{"formula": "AgLaSrTeSe₂", "sg": "Cmcm, no. 63", "xc": "r²SCAN+rVV10", "remark": "elastically unstable", "crystal density [g/cm3]": 5.75}
{"formula": "Pt₄IrU", "sg": "F4̄3m, no. 216", "xc": "r2SCAN meta-GGA", "crystal density [g/cm3]": 19.5}
{"formula": "SrAg2Zn", "sg": "Pnma", "xc": "r2SCAN meta-GGA", "remark": "elastically unstable", "crystal density [g/cm3]": 6.85}
{"formula": "IrPtO₄", "sg": "Cmmm, no. 65", "xc": "r2SCAN meta-GGA", "crystal density [g/cm3]": 11.6}
{"formula": "BaTa2F11", "sg": "Ibam", "xc": "r2SCAN meta-GGA", "crystal density [g/cm3]": 4.98}
{"formula": "Mn₅CrTi₄", "sg": "P4/mmm, no. 123", "xc": "r2SCAN meta-GGA", "crystal density [g/cm3]": 6.17}
{"formula": "ScTlP₂S₇", "sg": "C2, no. 5", "xc": "r²SCAN+rVV10", "crystal density [g/cm3]": 3.37}
{"formula": "V₂RhSrO₈", "sg": "P3̄m1, no. 164", "xc": "r2SCAN meta-GGA", "crystal density [g/cm3]": 3.98}
{"formula": "AlCaPO", "sg": "Pmc2₁, no. 26", "xc": "r2SCAN meta-GGA", "remark": "elastically unstable", "crystal density [g/cm3]": 2.49}
{"formula": "VSnSrO₅", "sg": "C2/c, no. 15", "xc": "r²SCAN+U", "remark": "elastically unstable", "crystal density [g/cm3]": 5.08}
{"formula": "CH₇F₅N₄Zr", "sg": "Pnma, no. 62", "xc": "r²SCAN+rVV10", "crystal density [g/cm3]": 2.46}
{"formula": "AuPd₄Ca₂As₃", "sg": "P4̄m2, no. 115", "xc": "r2SCAN meta-GGA", "crystal density [g/cm3]": 8.01}